DFT results

## Ba5SrS3I6 in Cm
HSE06+D3 results
hole mass (harmonic mean over directions): 0.952 m_e
energy of mixing from Sr2SI2 and Ba2SI2 in the R-3m structure: 3.444 meV/atom

## SrCaGe4O10 in P1, No. 1
MACE-MPA-0 (machine-learned potential) results
shear modulus (Hill average): 33.40 GPa
Young's modulus (Hill average): 92.11 GPa
highest zone-centre vibration of the computed cell: 785.0 cm⁻¹
Poisson's ratio (Hill average): 0.379
longitudinal speed of sound in a polycrystal: 5.897 km/s
transverse speed of sound in a polycrystal: 2.606 km/s

## FeCoPd2P2 in P-4m2, No. 115, arsenic dopant on a phosphorus site (As(P)), site fraction 1/8
mBEEF results
density of states within about 0.4 eV of the Fermi level: 0.552 states/eV per atom

## RuZnSn4 in I4/mcm, No. 140, copper dopant on a ruthenium site (Cu(Ru)), site fraction 1/4
PBEsol results
remark: doubtful
density of states within about 0.4 eV of the Fermi level: 0.414 states/eV per atom